DFT results

| compound | symmetry | system | method | remark | result |
|---|---|---|---|---|---|
| cubic Ni-Cu-In compound Ni4CuIn | F-43m, no. 216 | neutral V_In center, supercell size: 24 atoms | SCAN | not the ground state; doubtful | average DOS within approximately ±0.4 eV of the Fermi level 0.988 states/eV per atom |
| ScAgGa | P31m | neutral Ga vacancy, 27-atom cell | HSE06 | - | average DOS within approximately ±0.4 eV of the Fermi level 0.397 states/eV per atom |
| trigonal MoTaSSe3 | P3m1, no. 156 | As_S center (next to 3 Mo), 1 out of 6 | r2SCAN | - | average DOS within approximately ±0.4 eV of the Fermi level 0.440 states/eV per atom |
| tetragonal Nb-Rh-Zn compound Nb2Rh9Zn | P4/mmm, no. 123 | Ti_Nb center, 12.5% Ti doping | HSEsol | - | average DOS within approximately ±0.4 eV of the Fermi level 0.503 states/eV per atom |
| cubic Ba2ScIrO6 (barium scandium iridium oxide) | Fm-3m, no. 225 | neutral Sc_i center, supercell size: 30 atoms | r2SCAN | - | average DOS within approximately ±0.4 eV of the Fermi level 0.181 states/eV per atom; spin polarisation near the Fermi level -68.82 %; cell spin magnetic moment 3 μB; max. atomic spin moment m_s 0.834 μB |
| hexagonal Mg-Pd compound Mg3Pd | P63cm, no. 185 | neutral Mg_Pd center, supercell size: 24 atoms | PBEsol | - | average DOS within approximately ±0.4 eV of the Fermi level 0.402 states/eV per atom |
| monoclinic CaY2HfP4 (calcium yttrium hafnium phosphide) | P2/m, no. 10 | Sc_Hf center, 1 out of 4 | TM | - | average DOS within approximately ±0.4 eV of the Fermi level 0.211 states/eV per atom |
| tetragonal Ti-W-Co-Al compound TiWCo3Al3 | P-4m2, no. 115 | Hf_W center, 1 out of 4 | rVV10 | - | average DOS within approximately ±0.4 eV of the Fermi level 1.082 states/eV per atom; spin polarisation near the Fermi level 2.34 %; cell spin magnetic moment 6.606 μB; max. atomic spin moment m_s 0.484 μB |
| tetragonal NiSrSiN | P4/nmm, no. 129 | - | r2SCAN | - | average DOS within approximately ±0.4 eV of the Fermi level 0.344 states/eV per atom |
| monoclinic Co-Pt-Ni-Al compound CoPt3Ni2Al6 | C2/m, no. 12 | Cd_Al center (next to 2 Co, 2 Ni and 4 Pt), 1 out of 12 | r2SCAN | not the ground state | average DOS within approximately ±0.4 eV of the Fermi level 0.326 states/eV per atom; spin polarisation near the Fermi level -6.95 %; cell spin magnetic moment 3.352 μB; max. atomic spin moment m_s 1.536 μB |
| LaVNiP2 | I-4m2 | - | HSEsol | - | average DOS within approximately ±0.4 eV of the Fermi level 0.218 states/eV per atom; spin polarisation near the Fermi level 60.67 %; max. atomic spin moment m_s 1.707 μB |
| hexagonal Nb3S4 (niobium sulfide) | P63/m, no. 176 | Ni_Nb center, 1 out of 12 | GFN1-xTB (tight binding) | - | average DOS within approximately ±0.4 eV of the Fermi level 1.065 states/eV per atom |
| monoclinic Ag-Al compound Ag5Al7 | P2/m, no. 10 | Sn_Al center (next to 7 Ag and 5 Al), 1 out of 14 | HSE06 | - | average DOS within approximately ±0.4 eV of the Fermi level 0.283 states/eV per atom |
| orthorhombic Pd5Te (palladium telluride) | Cmmm, no. 65 | neutral V_Te center, supercell size: 36 atoms | HSE06 | - | average DOS within approximately ±0.4 eV of the Fermi level 0.580 states/eV per atom |
| trigonal Ag2CrO2 (silver chromium oxide) | P-3m1, no. 164 | - | r2SCAN | - | average DOS within approximately ±0.4 eV of the Fermi level 0.352 states/eV per atom; spin polarisation near the Fermi level 84.90 %; max. atomic spin moment m_s 2.444 μB |
| Ti2FeCoSb2 | I-42d | neutral Ti vacancy, 24-atom cell | PBEsol | doubtful | average DOS within approximately ±0.4 eV of the Fermi level 0.839 states/eV per atom; cell spin magnetic moment 0.026 μB; max. atomic spin moment m_s 1.290 μB |